Task: estimate the HSE06 on r2SCAN geometries result for one Au interstitial in organosilicate glass (SiCOH) with one CH3 per Si (charge -1, Fermi level at mid-gap, mean over cells' lowest sites) (remark: not checked against measurements; the glass is a bond-switching model).
Answer: E_sol (ref. free Au atom) 0.45 eV

Task: estimate the PBEsol on r2SCAN geometries result for a recoiling Ga atom in GaP (F-43m) (bonded to 4 P, 144-atom cell at 0 K, kicked about 3° off [111], 3° from pointing at a bonded neighbour, on a line that passes 0.1 Å from the P atom 2.4 Å ahead, one trajectory after a recoil of 14.3 eV) (remark: not checked against measurements).
Answer: maximum potential energy along the trajectory relative to the perfect crystal 10.80 eV

Q: What does PBEsol on HSE06 geometries give for the fluorine-fluorine pair (FO–FO) in monoclinic ZrO2 (P2_1/c, #14) (charge +1, spin 1/2, on the O site with 3 Zr at a mean 2.09 Å and the O site with 3 Zr at a mean 2.09 Å, about C1 symmetry, nucleus: Zr with 7 O at 2.05 to 2.25 Å, 3.34 Å from the atom with the most spin) (remark: not checked against measurements)?
A: The ⁹¹Zr quadrupole coupling constant CQ is -29.4 MHz.

Task: estimate the DFT-r2SCAN result for an isolated 1.14 nm thick (110) slab of orthorhombic titanium silicide TiSi2 (Cmcm, #63) (20 atomic layers, both faces Si-terminated and cut 0.40 Å above the next Si layer, 300 K, current along [1-10]) (remark: not checked against measurements).
Answer: width-normalised Sharvin conductance GSh/W 3.62 G₀/nm, area-normalized ballistic conductance 0.247 ×10¹⁵ S/m², area-normalized ballistic conductance relative to bulk 1.04 and conductivity relative to bulk at the same constant relaxation time 0.667

Task: estimate the HSE06 on r2SCAN geometries result for F-43m BAs with [S_As] = 2.3×10²¹ cm⁻³ (6.25% of As sites) (periodic array of neutral dopants, at the undoped r2SCAN lattice, no spin-orbit coupling) (remark: not checked against measurements).
Answer: electron–dopant scattering potential (rms matrix element × cell volume) for states 1.31 Å⁻¹ apart and 0.22 eV from the band edge 21 eV Å³

Q: What does DFT-r2SCAN give for an O atom (bonded to 1 In and 3 Ga; 3.08 Å from the defect) at an O vacancy (charge 0; the missing O was bonded to 2 In and 1 Ga; nearest metals Ga at 1.5 Å, In at 1.8 Å, In at 2.3 Å, Ga at 3.4 Å and Ga at 3.4 Å) in amorphous In-Ga-O with In:Ga = 1:2 (remark: not checked against measurements; a learned potential made the glass; with the core hole its sign may differ)?
A: The initial-state ΔBE(O 1s) vs. the O mean in the defect-free film is 0.38 eV and the O 1s binding energy shift without final-state effects, relative to the same atom in the absence of the defect is 0.13 eV.

Q: What does r2SCAN+rVV10 give for MoF6 adsorbed on OH/H2O-terminated GaN(0001), 3 OH and 1 H2O per 4 top Ga atoms (coverage 0.95 per nm², reacted: MoOF6 (with O from the surface, on Ga)) (remark: not checked against measurements; the slab has an unscreened polarization field; the surface is metastable, as it has a lower form; other products may be lower)?
A: The ΔE_ads, reactive, from the gas phase (exothermic < 0) is -2.23 eV.

Q: What does r2SCAN on r2SCAN+rVV10 geometries give for intact adsorbed SiCl4 on amorphous HfO2 with a surface fluorine density of 6.7 nm⁻² (coverage 0.84 per nm²) (remark: one small patch, and a learned potential made the glass; the surface is metastable, as it has a lower form; at best metastable, as a reacted form is lower)?
A: The change in the vacuum energy level from the adsorbate-free to the adsorbate-covered surface is -0.39 eV.

Task: estimate the HISS result for silver incorporated on the aluminum sublattice (AgAl) in alpha-Al2O3 (R-3c, #167) (net spin 2 μB at charge 0 and 1 μB at charge -1) (remark: the carrier changes its orbital on the way; such barriers missed their lab check, and real ones can be far lower).
Answer: classical h⁺ capture barrier (CCD curve crossing, q_initial = -1) 1.05 eV and Marcus activation energy for hole capture by the defect in charge state -1 0.78 eV

Q: What does DFT-r2SCAN give for an O atom (bonded to 4 In; to 3 In without the defect; 3.97 Å from the defect) at interstitial H (charge -1; as H on metal; nearest metals Ga at 1.5 Å, In at 2.3 Å, Ga at 3.4 Å, Ga at 3.7 Å and Zn at 3.8 Å) in a-In–Ga–Zn–O with cation ratio In:Ga:Zn = 3:2:1 (remark: not checked against measurements; a learned potential made the glass; usually not the lowest form at this charge; includes a lasting rearrangement of the glass; without the cell's charged background, about 0.2 eV higher per unit of positive charge; with the core hole its sign may differ)?
A: The initial-state ΔBE(O 1s) vs. the O mean in the defect-free film is 0.05 eV and the O 1s binding energy shift without final-state effects, relative to the same atom in the absence of the defect is 0.09 eV.

Task: estimate the PBEsol on HSE06 geometries result for the beryllium-germanium pair (BeSi–GeSi) in 4H-SiC (4H polytype, charge -1, spin 1/2, on the hexagonal site of Si and the hexagonal site of Si, about C1 symmetry, nucleus: Ge with 4 C at 1.94 to 1.98 Å, part of the defect, 4.84 Å from the atom with the most spin) (remark: the isotropic part lacks core polarization).
Answer: a_iso(⁷³Ge) 1.26 MHz and ⁷³Ge anisotropic hf coupling A_aniso (A∥ = A_iso + 2A_aniso) -1.65 MHz

Task: estimate the r2SCAN+rVV10 result for a free-standing (111) slab of nonpolar orthorhombic (Pbcn) Hf0.5Zr0.5O2 with 5 cation layers (indexed on a 4.9 × 5.7 × 5.2 Å cell, Hf and Zr in alternate planes, with 1 HF taken up on each face per 48 Å² cell) (remark: not checked against measurements; it may have no barrier to the lower form; only metastable).
Answer: γ_surf (mean of both faces, relative to the crystal and free HF at 0 K) 0.7 J/m^2, formation energy relative to monoclinic P21/c bulk and gas-phase HF at 0 K 357.1 meV per cation and energy relative to the most stable structure found for this film 66 meV per cation

Q: What does ωB97M-V/C-PCM//B3LYP-D4 give for the aqueous conversion of SiF3(NHBH2) and H3PO4 into BH2(NH2) and SiF3(OP(O)(OH)2) (undissociated molecules at 1 mol/L in pure water, no explicit solvent) (remark: checked against only a few measurements)?
A: The ΔG_rxn at 25 °C is -35.6 kJ/mol.

Q: What does LAK on r2SCAN geometries give for an In atom (neighbours O at 2.09, 2.20, 2.24, 2.27 and 2.31 Å; nearest metal Zn at 2.96 Å; 1.83 Å from the defect) at an O vacancy with one H 2.1 Å away (charge 0; as H on metal; the missing O was bonded to 2 In, 1 Ga and 1 Zn; the metals nearest to the vacant site are In at 1.7 Å, In at 1.8 Å, Ga at 2.5 Å, Zn at 2.6 Å and Zn at 3.2 Å) in a-In–Ga–Zn–O with cation ratio In:Ga:Zn = 2:1:3 (remark: a learned potential made the glass; this form is never the stable one in HSE06)?
A: The site-projected s spin magnetisation (PAW sphere) is 0.051 electrons, the np↑ − np↓ within the atomic PAW sphere is 0.054 electrons and the l = 2 spin population in the atom's PAW augmentation sphere is 0.015 electrons.

Task: estimate the r2SCAN+rVV10 result for the ligand transfer Cl* + Hdmae → dmae* + HCl (dmae = 2-dimethylaminoethoxide), which hands dmae to a top Cu atom (originally bonded to 3 Cl) on CuCl(110) facet (1.60 nm² cell) (remark: not checked against measurements; other bonds change too; the whole slab distorted, so it may not be the real surface).
Answer: adsorption energy of the unreacted molecule (negative = exothermic) -1.19 eV

Q: What does r2SCAN ΔSCF give for scandium incorporated on the germanium sublattice (ScGe) in rutile GeO2 (P4_2/mnm, #136) (charge -1, atom: Ge with 6 O at 1.84 to 1.93 Å, 2.9 Å from the defect) (remark: such values missed their lab check)?
A: The Ge 2p BE shift vs. pristine crystal is -0.51 eV, the initial-state contribution to the Ge 2p core-level shift relative to the perfect crystal is -0.52 eV and the ΔEB(Ge 2p) due to final-state effects (vs. the pristine host) is 0.01 eV.

Task: estimate the DFT-r2SCAN result for a single H trapped at an O vacancy in amorphous Ga–Sn–O with an Ga:Sn cation ratio of 1:1 (charge -1, with H bonded to Ga at 1.60 Å, Sn at 2.19 Å, and 2.54 Å from the nearest O) (remark: a learned potential made the glass; this method's wavenumbers just missed their lab check).
Answer: largest harmonic wavenumber of the hydrogen vibrations 1713 1/cm and net charge on H by Bader partitioning -0.42 e

Q: What does rev-vdW-DF2//r2SCAN+rVV10 give for the reaction CH3* + H* → CH4(g) (recombinative desorption) at facing atoms of two dimer rows (Ge-CH3 and Ge-H) on H/Ge(001)-(2×1), H-covered everywhere but the reaction site (2.56 nm² cell) (remark: not checked against measurements)?
A: The E_rxn to fully separated products is 1.16 eV, the reaction energy with products still adsorbed is 1.02 eV and the desorption energy E_des (gaseous product) is 0.13 eV.

Q: What does BEEF-vdW on rescaled rev-vdW-DF2 geometries give for one Nb-for-Si substitution 4.1 Å deep in NbSi2(10-12) with Si termination (remark: the same calculation in rev-vdW-DF2 missed its lab check on pure metals)?
A: The substitutional energy of Nb at the Si site (μ_Nb and μ_Si from the pure solids) is 1.86 eV.

Q: What does DFT-r2SCAN give for manganese incorporated on the gallium sublattice (MnGa) in α-Ga2O3 (R-3c, #167) (charge +1, 3 unpaired electrons)?
A: The distance between Mn and its 3 nearest O neighbours is 1.89 Å, the Mn–O stretching force constant for the 3 nearest O neighbors is 7.5 eV/Å², the d(Mn–O) for the 4th–6th nearest O atoms is 1.96 Å and the radial spring constant between manganese and the 4th to 6th closest oxygen atoms is 4.7 eV/Å².

Q: What does RPBE on rescaled r2SCAN geometries give for interstitial P in Ni2Si (Pnma) (most stable site, P takes a site of Si and pushes that atom out, P next to 9 Ni, host Ni/Si displaced off the lattice sites, P taken from PH3 with release of H2) (remark: not checked against measurements; the lowest interstitial has a host atom off its site, which may take a high barrier to reach; in the undisturbed crystal it would dissolve less, bind to vacancies more strongly and perhaps move faster)?
A: The energy of solution ΔE_sol (ZPE not included) is 3.23 eV and the solution energy E_sol with r²SCAN ZPE is 3.08 eV.

Task: estimate the HSE06 on r2SCAN geometries result for Te-substituted Si3Ge (P-4m2, 3.12% of Ge atoms replaced, dopant density 3.8×10²⁰ cm⁻³) (ordered alloy, periodic array of neutral dopants, at the undoped r2SCAN lattice, no spin-orbit coupling) (remark: not checked against measurements).
Answer: EF − EC (rigid-band approximation, undoped host at the same electron concentration) 0.404 eV and rigid-band density of states at the Fermi level of the undoped host at the same electron concentration 4.1e+21 per eV per cm³

Task: estimate the rev-vdW-DF2 result for the band of the O-H stretch of hydrogen-bonded OH bonded to Al (one mode per cell) at the reacting site after the step O-H* + SiMe3(NMe2) → O-SiMe3* + HNMe2 on AlN(10-10) passivated with one OH group on every outermost Al and one H atom on every outermost N (0.9 nm² cell) (remark: the product may have lower forms).
Answer: harmonic frequency 3542 1/cm

Task: estimate the ωB97M-V//ωB97X-D3(BJ) result for the gas-phase dissociation Y(vinyl)3⁺ (rearranged) → Y(vinyl)2 + C2H3⁺ (remark: not checked against measurements).
Answer: dissociation energy D_0 6.85 eV

Task: estimate the TASK on r2SCAN geometries result for ZnO:Be (P6₃mc) with [Be] = 5.9×10²⁰ cm⁻³ (1.39% of Zn sites) (periodic array of neutral dopants, at the undoped r2SCAN lattice, no spin-orbit coupling) (remark: not checked against measurements).
Answer: electron–dopant scattering potential (rms matrix element × cell volume) for states 0.40 Å⁻¹ apart and 0.54 eV from the band edge 54 eV Å³

Q: What does HSE06 ΔSCF on r2SCAN geometries give for the nearest metal to an H on metal at interstitial H (charge -1) in amorphous In-Zn-O with In:Zn = 5:1 (remark: not checked against measurements; a learned potential made the glass; without the cell's charged background, about 0.2 eV higher per unit of positive charge; some sites include a lasting rearrangement of the glass; most sites probably have a lower form)?
A: The mean Zn 2p core-level binding-energy shift over 5 Zn sites (relative to the Zn mean in the defect-free film) is -0.10 eV, the lowest Zn 2p binding energy shift among 5 Zn sites with respect to the Zn average in the defect-free film is -0.28 eV and the XPS binding-energy shift of Zn 2p from the zinc average in the defect-free film (highest value among 5 sites where the probed atom is Zn) is 0.06 eV.

Q: What does RPBE on rescaled r2SCAN geometries give for O trapped at a vacancy of Ni in NiSi2 (Fm-3m) (O next to 2 Si) (remark: not checked against measurements)?
A: The binding energy Eb between the vacancy and the O interstitial (zero-point vibrations omitted, positive if binding is favourable) is 0.98 eV and the vacancy trap binding energy for the oxygen interstitial (attraction positive, r2SCAN ZPVE included) is 0.99 eV.

Task: estimate the DFT-PBEsol result for a coherent, periodic (110) multilayer of perovskite-phase BaTiO3 and BaZrO3 (1 and 1 cation planes in turn, stress-free, space group P4mm, pseudocubic axes a ≤ b) (remark: the same calculation in r2SCAN+rVV10 missed its lab check; the cell is polar, so this may be a frozen ferroelectric's response).
Answer: wavenumber of the soft transverse optical phonon polarised along a 134 1/cm, soft-mode frequency along the b axis 134 1/cm, wavenumber of the soft transverse optical phonon polarised along c 127 1/cm, soft-mode share of the a-axis lattice permittivity 0.41, soft-mode fraction of the ionic dielectric constant along b 0.41 and Δε_soft/ε_ion along c 0.51

Task: estimate the DFT-HSE06 result for chlorine incorporated in place of oxygen in an amorphous In-Zn-O network (In-to-Zn ratio of 1 to 3) (mean over sites) (remark: a learned potential made the glass; not checked against measurements; some of the neutral vacancies are shallow in r2SCAN, and may ionise in a larger cell).
Answer: Fermi level, counted upwards from the conduction band minimum, at which the ion takes two electrons and parts into a neutral O vacancy and a distant ion (charge +1) 0.80 eV

Task: estimate the rev-vdW-DF2 result for an ordered monolayer of the phosphonic acid C18H39O3P (R-PO(OH)2 → RPO3H* + H*, R = octadecyl, H* on a surface anion) on adsorbate-free rutile-type TiO2(110) (5.23 molecules per nm², 2 per cell) (remark: this kind of calculation missed its lab check; sensitive to the slab's thickness; not every molecule is bonded to the surface; protons moved, so the layer isn't quite the equation's product).
Answer: height of the monolayer's topmost atom above that of the uncoated surface, excluding hydrogen atoms 23.6 Å

Q: What does r2SCAN on r2SCAN+rVV10 geometries give for a surface Zn atom (bonded to 3 O, and to C and Zn of the adsorbate; 1.2 Å below the adsorbate-free surface's top heavy atom) beside intact adsorbed ZnEt2 on hydroxylated wurtzite ZnO(0001) (5.6 bridging OH/nm²) (coverage 0.92 per nm²) (remark: the slab has an unscreened polarization field; at best metastable, as a reacted form is lower; a bond of the surface opens)?
A: The initial-state Bader charge of Zn (no core hole) is 1.20 e and the Zn Bader charge (core-hole state, incl. hole charge) is 1.74 e.

Task: estimate the LAK on r2SCAN geometries result for an O atom (bonded to 1 In and 3 Zn; 3.65 Å from the defect) at interstitial H (charge -1; as a hydroxyl; nearest metals Zn at 2.5 Å, In at 2.6 Å, Zn at 2.9 Å, In at 2.9 Å and Zn at 3.4 Å) in a-In–Ga–Zn–O with cation ratio In:Ga:Zn = 1:1:4 (remark: such values missed their lab check; a learned potential made the glass; metals trap two of the electrons, and in HSE06 such forms are almost never as stable as charge +1; includes a lasting rearrangement of the glass).
Answer: C_Q(¹⁷O) 1.21 MHz